Simulation summary

Langmuir–Hinshelwood step Mo(CH$_2$CHCH$_2$)$_4$* + O* → Mo(CH$_2$CHCH$_2$)$_3$* + CH$_2$CH(CH$_2$)O* on the (110) surface of Mo precovered with 9.1 O per nm², supercell area of 1.75 nm²
functional: r2SCAN+rVV10//rev-vdW-DF2
remark: the same calculation in rev-vdW-DF2 missed its lab check on clean surfaces' barriers; the barrier may be far too high, as the path may not begin at the reactant's lowest pose; the path's real top is probably higher; only an estimate, as no saddle converged; it binds differently on the clean surface; the clean surface's cell may differ in width; the clean surface's value is doubtful
energy of the transition state less that on the clean surface, both relative to the gas: 2.21 eV

reaction Si3H8* → SiH3SiH2SiH2* + H* on Si-terminated tetragonal MoSi2(112) precovered with 3.6 (Cp) per nm², supercell area of 1.65 nm²
functional: rev-vdW-DF2
remark: this method missed its lab check on clean surfaces' barriers; the layer rearranges into a higher form than its reference, and a lower one may exist; the search may have missed a lower arrangement of the layer; the clean surface's cell may differ in width; it binds differently on the clean surface
energy of the transition state less that on the clean surface, both relative to the gas: 0.92 eV

the reaction Ru(Me-amd)2(CO)2* + O* → Ru(CH3NC(CH3)NCH2)(Me-amd)(CO)2* + OH* on Ru(0001) precovered with 5.0 O per nm², 1.59 nm² cell, Me-amd: N,N'-dimethylacetamidinate
functional: r2SCAN+rVV10//rev-vdW-DF2
remark: the same calculation in rev-vdW-DF2 missed its lab check on clean surfaces' barriers; the clean surface was searched harder than the layer; the clean surface's cell may differ in width
energy of the transition state less that on the clean surface, both relative to the gas: 1.64 eV

reaction TiCpCl3* → TiCl3* + (Cp)* on Al-terminated Al3Ti(110) precovered with 17.1 Al per nm², supercell area of 1.4 nm²
functional: RPBE//rev-vdW-DF2
remark: the barrier may be too high, as the path starts above the reactants' lowest state; DFT didn't follow the whole path; the clean surface's value is doubtful; it binds differently on the clean surface
energy of the transition state less that on the clean surface, both relative to the gas: 0.53 eV

SiH$_4$* → SiH$_3$* + H* step on Si-terminated TaSi$_2$(10$\bar{1}$2) at a CH$_3$ precoverage of 7.9 nm⁻², supercell area of 1.53 nm²
functional: RPBE//rev-vdW-DF2
remark: the layer has a lower arrangement that the search missed; the surface itself rearranges; the layer rearranges into a higher form than its reference, and a lower one may exist
energy of the transition state less that on the clean surface, both relative to the gas: 0.58 eV

cleavage of AlCl3* into AlCl2* and Cl* on the (110) face of Al/Ni-terminated NiAl predosed with 1.2 iPr-dad per square nanometre, 1.64 nm² cell, iPr-dad: 1,4-diisopropyl-1,4-diazabutadiene
functional: rev-vdW-DF2
remark: this method missed its lab check on clean surfaces' barriers; the clean surface's cell may differ in width
energy of the transition state less that on the clean surface, both relative to the gas: -0.42 eV

bond scission step SiH$_3$Cl* → SiH$_2$Cl* + H* on the Co/Si-terminated (100) facet of CoSi at an initial coverage of 8.5 Cl* per nm², supercell area of 1.17 nm²
functional: RPBE//rev-vdW-DF2
remark: the surface itself rearranges; it binds differently on the clean surface
energy of the transition state less that on the clean surface, both relative to the gas: 2.45 eV

reaction Ir(MeCp)(cod)* → Ir(cyclo[C(CH2)CHCHCHCH])(cod)* + H* on Ir(211) precovered with 7.7 O per nm², 1.82 nm² cell, cod: 1,5-cyclooctadiene
functional: RPBE//rev-vdW-DF2
remark: it binds differently on the clean surface
energy of the transition state less that on the clean surface, both relative to the gas: 3.12 eV

reaction NiCp(NO)* + H* → Ni(NO)* + CpH* on Ni/Si-terminated NiSi(111) precovered with 2.6 H per nm², supercell area of 1.16 nm²
functional: rev-vdW-DF2
remark: this method missed its lab check on clean surfaces' barriers; the layer rearranges into a higher form than its reference, and a lower one may exist; a lower path, on which other bonds change too, may exist; the clean surface's value is doubtful; only an estimate, as no saddle converged; further bonds break past the saddle
energy of the transition state less that on the clean surface, both relative to the gas: 1.10 eV

reaction Rh(acac)(cod)* + O* → Rh(CH3C(O)CHC(CH2)O)(cod)* + OH* on Rh(111) precovered with 5.1 O per nm², 1.57 nm² cell, acac: acetylacetonate, cod: 1,5-cyclooctadiene
functional: RPBE//rev-vdW-DF2
remark: the clean surface's cell may differ in width
energy of the transition state less that on the clean surface, both relative to the gas: 1.34 eV

reaction RuCp2* → Ru(Cp)* + (Cp)* on Al-terminated RuAl(100) precovered with 16.1 H per nm², supercell area of 1.61 nm²
functional: optB88-vdW//rev-vdW-DF2
remark: the same calculation in rev-vdW-DF2 missed its lab check on clean surfaces' barriers; the saddle is mainly another motion than the bond's breaking; it binds differently on the clean surface; the clean surface's value is doubtful
energy of the transition state less that on the clean surface, both relative to the gas: -1.59 eV